{"compound": "amorphous In-Ga oxide (In:Ga = 3:1)", "system": "O atom (bonded to 3 In and 1 Ga at 1.98 to 2.29 Å), defect-free, quenched sample 3", "method": "r2SCAN with semicore states", "remark": "such values missed their lab check; a learned potential made the glass", "nuclear quadrupole coupling constant C_Q of ¹⁷O [MHz]": -1.98}
{"compound": "acetylacetonate adsorbed on Ru(10-11)", "system": "0.93 nm² cell, acac: acetylacetonate", "method": "rev-vdW-DF2", "remark": "at best metastable in rev-vdW-DF2; a forced packing, past saturation", "Φ at 5.4 adsorbates per nm² [eV]": 4.82, "layer-averaged Bader charge of the adsorbates at a surface density of 5.4 nm⁻² [e]": -0.61}
{"compound": "InGaZnO4 quenched into the amorphous state at 270 K ps⁻¹", "system": "Ga atom (bonded to 4 O; 3.64 Å from the defect) at an O vacancy holding two H (charge +2; as one H on metal and a hydroxyl; the missing O was bonded to 2 In and 2 Ga; nearest metals Ga at 1.8 Å, In at 2.0 Å, Ga at 2.4 Å, In at 2.6 Å and In at 3.7 Å)", "method": "DFT-r2SCAN", "remark": "such values missed their lab check; a learned potential made the glass", "C_Q(⁷¹Ga) [MHz]": -18.2, "quadrupolar asymmetry": 0.26}
{"compound": "unsupported 2-cation-layer (111) slab cleaved from ferroelectric o-HfO2 (Pca21)", "system": "polar axis c, with 4 H2O taken up on each face and 1 × (H⁺ taken off on the positive face and H⁺ added on the negative face) per 45 Å² cell", "method": "HSE06 on r2SCAN+rVV10 geometries", "remark": "not checked against measurements; some molecules are loosely bound and turn easily; sensitive to the arrangement of H; the k-mesh can miss a band edge", "ionization potential E_vac − E_VBM at the positively polarized surface [eV]": 6.95, "ionization energy of the negative polar surface [eV]": 5.89}
{"compound": "amorphous In-Zn oxide (In:Zn = 1:1)", "system": "O atom (bonded to 3 In and 1 Zn; 3.68 Å from the defect) at interstitial H (charge -1; as a hydroxyl; nearest metals In at 2.6 Å, In at 2.6 Å, Zn at 2.7 Å, In at 2.7 Å and Zn at 2.7 Å)", "method": "DFT-r2SCAN", "remark": "such values missed their lab check; a learned potential made the glass; the structure isn't a minimum in HSE06; it may ionize in a larger cell; metals trap two of the electrons, and in HSE06 such forms are almost never as stable as charge +1; includes a lasting rearrangement of the glass", "nuclear quadrupole coupling constant C_Q of ¹⁷O [MHz]": 2.50, "quadrupolar asymmetry": 0.65}
{"compound": "aqueous cleavage of the Si-N bond of SiF3-NHSiH3 (a cluster model of silicon nitride) by NH2OH (by its O)", "system": "3 further explicit waters, etchant at 1 mol/L, associative path", "method": "ωB97M-V/C-PCM//B3LYP-D4", "remark": "this method missed its lab check", "ΔG‡ of TS4 (H transfer) measured from the separated reactants at 25 °C [kJ/mol]": 21.9, "Gibbs free energy of the fourth intermediate (adduct) relative to the separated reactants at 25 °C [kJ/mol]": -10.0, "relative free energy ΔG of the adduct IM5 at 25 °C (separated reactants taken as zero) [kJ/mol]": -36.1, "G(TS6, Si-N breaking) − G(separated reactants) at 25 °C [kJ/mol]": -12.3, "free energy of the product complex with respect to the isolated reactants at 25 °C [kJ/mol]": -31.2}
{"compound": "β-Ga2O3", "space_group": "C2/m, no. 12", "system": "vacancy on the oxygen sublattice (V_O), on the O site with 3 Ga neighbours at a mean 1.87 Å, net spin 1 μB at charge +1 and 0 μB at charge 0, in a metastable form at charge +1", "method": "DFT-HSE06", "remark": "one charge is never the lowest (negative U)", "total mass-weighted distortion ΔQ (+1/0) [amu^½ Å]": 3.46, "max. atomic displacement, +1/0 [angstrom]": 0.26}
{"compound": "amorphous Si3N4, surface groups: 4.3 NH2/nm² + 4.3 NH/nm²", "system": "reaction N-H* + Ru(EtCp)(dmpd) → N-Ru(EtCp)* + Hdmpd (Ru(EtCp)(dmpd) = (2,4-dimethylpentadienyl)(ethylcyclopentadienyl)ruthenium), 1.16 nm² cell", "method": "HSE06-D3(BJ)//r2SCAN+rVV10", "remark": "not checked against measurements; its edge-sharing tetrahedra may be unusually reactive; one patch of a glass that a learned potential made; the slab has a lower form", "reaction energy to the adsorbed products, relative to the separated reactants [eV]": -0.29, "reaction energy between isolated reactants and isolated products [eV]": 1.50, "byproduct desorption energy, E_des [eV]": 1.80}
{"compound": "a-SiCN:H (39 at.% H, Si36N22C28H54)", "system": "reaction Si-H + H2S → Si-SH + H2 of one molecule with one Si-H bond, at one 1.5 Å bond picked for a low product, with the attacked Si bonded to 1 H, 1 N and 2 C, and the leaving H to 1 Si", "method": "r2SCAN on r2SCAN+rVV10 geometries", "remark": "the same calculation in r2SCAN+rVV10 missed its lab check on reaction energies; the glass is a bond-switching model", "final-state energy relative to the free reactant molecule and pristine glass (by-product in the gas phase, negative if exoergic) [eV]": -0.59}
{"compound": "ligand redistribution TaBr5(g) + Al(CH3)2Cl(g) → TaBr4Cl(g) + Al(CH3)2Br(g)", "method": "collision-limit rate theory on ωB97M-V//ωB97X-D3(BJ)", "remark": "not checked against measurements; no saddle was found, and the real rate may be far lower", "common logarithm of an upper bound on the high-pressure-limit reaction probability per collision at 100 °C": -0.1, "common logarithm of an upper bound on the high-pressure-limit reaction probability per collision at 200 °C": -0.1, "common logarithm of an upper bound on the high-pressure-limit reaction probability per collision at 300 °C": -0.1, "common logarithm of an upper bound on the high-pressure-limit reaction probability per collision at 400 °C": -0.1}
{"compound": "the fcc Ir(111) / C40 TaSi2(0001) junction", "system": "listed from the bottom up, matched at 3:1 surface cells, strained by up to 0.7%, close-packed rows parallel", "method": "DFT-r2SCAN", "remark": "an idealized interface", "net Bader charge per unit area of the lower Ir [e/nm²]": -8.5, "net charge per unit area of the upper TaSi2 from Bader analysis [e/nm²]": 8.5}
{"compound": "atomic C on Cu(111)", "method": "rev-vdW-DF2", "q_ads (Bader) [e]": -0.61, "adsorption-induced work function shift Δφ for a surface area of 0.9 nm² per adsorbate [eV]": 0.19, "maximum harmonic vibrational wavenumber of the adsorbate [1/cm]": 521}
{"compound": "wurtzite-structure GaN containing 25 at.% calcium and 25 at.% silicon relative to total cations", "system": "stress-free, one quasi-random Ga24Ca12Si12N48 cell, uniform polarization reversal through the layered hexagonal structure", "method": "r2SCAN+rVV10", "remark": "this method missed its lab check; real films switch at far lower fields", "intrinsic E_c from the steepest slope of the path (forward) [MV/cm]": 36.8, "intrinsic coercive field from the maximum slope of the switching path, backward [MV/cm]": 47.2}
{"compound": "amorphous In-Ga-Zn oxide (In:Ga:Zn = 2:1:1)", "system": "In atom (bonded to 5 O at 2.06 to 2.25 Å), defect-free, quenched sample 2", "method": "r2SCAN with semicore states", "remark": "such values missed their lab check, which had only other elements; a learned potential made the glass; the sign means little, as η is near 1", "¹¹⁵In quadrupolar coupling constant C_Q [MHz]": 316}
{"compound": "pair of neutral Ga and Y atoms in vacuum", "system": "lowest electronic state found, spin-unrestricted", "method": "scalar-relativistic r2SCAN", "expectation value of S² at a separation of 1.3 Å": 0.00, "expectation value of S² at a separation of 1.4 Å": 0.00, "expectation value of S² at a separation of 1.5 Å": 0.00, "expectation value of S² at a separation of 1.6 Å": 0.00, "expectation value of S² at a separation of 1.8 Å": 0.00, "expectation value of S² at a separation of 2 Å": 2.02}
{"compound": "gaseous Ru(CO)3(NH3)⁺", "system": "doublet, cation of: amminetricarbonylruthenium", "method": "ωB97X-D3(BJ)", "Hirshfeld charge of the ruthenium atom [e]": 0.39, "lowest Hirshfeld charge on any carbonyl ligand [e]": 0.06, "maximum Hirshfeld partial charge among the CO ligands [e]": 0.11, "Hirshfeld ligand charge q(NH₃) [e]": 0.33, "Hirshfeld spin on Ru": 0.97, "lowest spin population on any one carbonyl ligand from Hirshfeld analysis": 0.00}
{"compound": "the bcc Mo(110) / 3.6 Cl atoms per nm² / bcc Mo(110) junction", "system": "listed from the bottom up, close-packed rows parallel", "method": "DFT-PBEsol", "remark": "the same calculation in r2SCAN missed its lab check; an idealized interface", "interface-stack work of separation, weakest plane [J m-2]": 3.64}
{"compound": "amorphous GaZnO_x (Ga/Zn = 1/2)", "system": "O atom (bonded to 1 Ga and 3 Zn; 3.15 Å from the defect) at an O vacancy holding one H (charge +1; as H on metal; the missing O was bonded to 2 Ga and 2 Zn; nearest metals Ga at 1.7 Å, Zn at 2.5 Å, Zn at 2.7 Å, Zn at 3.4 Å and Ga at 3.6 Å)", "method": "LAK on r2SCAN geometries", "remark": "such values missed their lab check; a learned potential made the glass; includes a lasting rearrangement of the glass", "nuclear quadrupole coupling constant C_Q of ¹⁷O [MHz]": 2.34}
{"compound": "cubic Co1 Si2", "space_group": "Fm-3m, no. 225", "system": "unsupported (111) film with a thickness of 1.84 nm, made, 18 atomic layers, both faces Si-terminated and cut 0.77 Å above the next Co layer, with 8.2 F atoms/nm² adsorbed in an ordered layer on the top face", "method": "RPBE on rescaled r2SCAN geometries", "remark": "this method missed its lab check on elements' work functions; partly reconstructed from the ideal cut", "(Φ_top + Φ_bottom)/2 [eV]": 5.81}
{"compound": "cubic In2O3", "system": "phosphorus at the oxygen position (P_O), charge +1, P relaxed off the site, no free-carrier scattering", "method": "r2SCAN + T-matrix and Boltzmann transport", "remark": "this method missed its lab check on dopants that give free carriers; the defect's scattering is probably a little low", "lattice thermal conductivity at 300 K for a defect concentration of 1 × 10¹⁷ cm⁻³ [W/(m K)]": 13.4, "phonon thermal conductivity at 300 K and a defect density of 1 × 10¹⁸ cm⁻³ [W/(m K)]": 13.4, "lattice thermal conductivity at 300 K for a defect concentration of 1 × 10¹⁹ cm⁻³ [W/(m K)]": 12.9, "phonon thermal conductivity at 300 K and a defect density of 1 × 10²⁰ cm⁻³ [W/(m K)]": 10.2, "κ_lat(300 K) at a defect concentration of 1×10²¹ cm⁻³ [W/(m K)]": 5.49}
{"compound": "SiO2(101) (α-cristobalite, 4.9 single silanols/nm²)", "system": "band of the bend of OH bonded to Si (mixed with the rock of CH3 bonded to N; the higher in wavenumber of 2 such; one mode per cell) at the reacting site before the step O-Hf(C5H5)(NMe2)2* → O-HfH(C5H5)(NMe2)* + MeN=CH2 (earlier: HfCp(NMe2)3 binds at O-H and loses NMe2 as HNMe2), 1.6 nm² cell", "method": "r2SCAN+rVV10", "remark": "not checked against measurements", "I_IR per cell (E ⊥ surface) [km/mol]": 50}
{"compound": "one Li atom on free-standing monolayer 1H-MoS2 with two S vacancies, one in each face and as close as they can be", "method": "r2SCAN+rVV10", "remark": "this method missed its lab check; the path crosses beside the opening", "energy of the transition state for crossing the sheet, with the free atom as zero [eV]": 1.97, "E_f of the penetration transition state (μ_Li = bulk Li) [eV]": 3.59, "energy change from an adatom on the pristine sheet to the transition state for crossing the sheet [eV]": 3.88}
{"compound": "the reaction Co(Me-amd)* + O* → Co(CH3NC(CH3)NCH2)* + OH* on Co(0001)", "system": "Me-amd: N,N'-dimethylacetamidinate", "method": "r2SCAN+rVV10//rev-vdW-DF2", "remark": "the same calculation in rev-vdW-DF2 missed its lab check", "reaction barrier referenced to the separately adsorbed reactants [eV]": 1.40}
{"compound": "wz-ZnO with Ti and compensating vacancies on 4.17% and 4.17% of the cation lattice sites, respectively", "system": "stress-free, one quasi-random Zn44Ti2O48 cell", "method": "r2SCAN+rVV10", "volume per cation [Å^3]": 23.44, "c/a ratio": 1.604, "average internal parameter u": 0.3819}
{"compound": "Si(100)-2×1 fully covered by Br-Si-Si-Br dimers", "system": "one impact of a neutral 50 eV Ar atom, incident at 75° from the normal, on a line that passes 1.68 Å from Br 2.1 Å above the top and 0.29 Å from Br 2.1 Å above the top, slab at 0 K, at the moment of the greatest force on the projectile", "method": "r2SCAN molecular dynamics", "remark": "one trajectory, not a mean", "total force on the impinging particle [eV/Å]": 13.1, "distance between the projectile and the nearest Br atom [angstrom]": 2.04, "projectile depth d below the host's uppermost atom (d < 0 above it) [angstrom]": -4.01, "instantaneous projectile kinetic energy [eV]": 44.03}
{"compound": "Σ3 (110) twist grain boundary in diamond-cubic C", "method": "DFT-r2SCAN", "remark": "not checked against measurements", "W_sep [J m-2]": 6.31}
{"compound": "fluorosilicate glass (SiOF) with 7% F (modelled as Si36F8O68)", "system": "one NH3 molecule, at one cell's bottleneck, in a ring of 8 Si and 8 O atoms, centred 1.71 Å from the nearest atom of the undisturbed glass, closest contact H to O 2.15 Å", "method": "rev-vdW-DF2 on r2SCAN+rVV10 geometries", "remark": "not checked against measurements; the glass is a bond-switching model; a lower path may be missing", "permeation activation energy E_P (maximum along the most favorable pathway through the glass, measured from the free gas) [eV]": 0.54, "E_a for diffusion (highest transition state on the easiest route through the glass vs. the most stable site) [eV]": 1.07}
{"compound": "pair of neutral As and Sr atoms in vacuum", "system": "lowest electronic state found, head-on collision, by centre-of-mass energy", "method": "scalar-relativistic LDA", "remark": "not checked against measurements", "distance of closest approach at 1 eV [angstrom]": 2.012, "distance of closest approach at 3 eV [angstrom]": 1.890, "distance of closest approach at 10 eV [angstrom]": 1.664, "distance of closest approach at 30 eV [angstrom]": 1.402, "distance of closest approach at 100 eV [angstrom]": 1.110, "distance of closest approach at 300 eV [angstrom]": 0.846}
{"compound": "gaseous SnH3(tBu)⁻", "system": "doublet, anion of: (tert-butyl)trihydridotin", "method": "ωB97X-D3(BJ)", "remark": "the ion is at best metastable", "zero-point energy correction [eV]": 3.726}
{"compound": "amorphous In-Ga-Zn oxide (In:Ga:Zn = 1:3:6)", "system": "O atom (neighbours Zn at 1.93 Å (which has 3 O), Zn at 1.97 Å (4 O), Zn at 2.02 Å (4 O), Zn at 2.16 Å (4 O); 5.0 Å from the defect) at an O vacancy holding one H (charge 0; as H on metal; the missing O was bonded to 1 Ga and 3 Zn; nearest metals Ga at 1.8 Å, Zn at 2.0 Å, Zn at 2.0 Å, Zn at 2.6 Å and In at 3.3 Å)", "method": "DFT-r2SCAN", "remark": "not checked against measurements; a learned potential made the glass; this form is never the stable one in HSE06", "¹⁷O isotropic hfcc [MHz]": -59.7, "¹⁷O hyperfine principal value (smallest in magnitude) [MHz]": -47.6, "¹⁷O hyperfine principal value (intermediate in magnitude) [MHz]": -47.8, "principal ¹⁷O hyperfine coupling constant of largest magnitude [MHz]": -83.6}
{"compound": "gaseous germanium dichloride (GeCl2)", "system": "Cl atom (bonded to Ge; one of 2 alike), isolated molecule", "method": "HSE06 ΔSCF on r2SCAN+rVV10 geometries", "Cl 2p3/2 binding energy (referenced to the vacuum level, calibrated to one measured line) [eV]": 205.61, "ΔBE(Cl 2p3/2) vs. Cl bonded to H in HCl(g) [eV]": -1.78}
{"compound": "zinc-blende InAs", "space_group": "F-43m", "system": "Bi on In's site, with the pure elements as reservoirs", "method": "r2SCAN+rVV10 with HSE06 band edges", "remark": "a lower state may be missing; not checked against measurements", "midgap formation energy [eV]": 1.51, "stable charge state q at midgap E_F [e]": 1}